Computed values

missing Si atom near the Al$_2$O$_3$/4H-SiC(0001) interface, 5.9 Å into 4H-SiC from interface 1 (Si face, (0001), 4H-SiC/Al$_2$O$_3$), site bonded to 4 C | TASK (remark: one site in one model; the same calculation in HSE06 missed its lab check) | transition level above valence band of 4H-SiC (-1/-2) 1.98 eV | transition level above valence band of 4H-SiC (-2/-3) 2.32 eV | transition level above valence band of 4H-SiC (-3/-4) 2.83 eV
interstitial carbon near the interfaces of SiO$_2$ with the two polar faces of 4H-SiC (model 3), 1.3 Å into a-SiO$_2$ from interface 1 (Si-face 4H-SiC(0001)/SiO$_2$), coordinated by 1 O and 1 Si in charge state +2, by 1 O and 2 Si in charge state -2 | HSE06 hybrid DFT (remark: one site in one model; one charge is only metastable; includes a wider rearrangement of the stack; this method missed its lab check) | transition level above valence band of 4H-SiC (+2/+1) -0.12 eV | transition level below conduction band of 4H-SiC (+2/+1) 3.26 eV | transition level above valence band of amorphous SiO2 (+2/+1) 2.44 eV | transition level below conduction band of amorphous SiO2 (+2/+1) 5.03 eV | transition level above valence band of 4H-SiC (-1/-2) 3.41 eV | transition level below conduction band of 4H-SiC (-1/-2) -0.27 eV